{"formula": "Au6PdV", "sg": "P4/mmm", "xc": "r²SCAN", "largest local spin moment inside an integration sphere [μ_B]": 2.56}
{"formula": "GaNi3", "sg": "P6_3/mmc", "xc": "r²SCAN", "largest local spin moment inside an integration sphere [μ_B]": 0.40}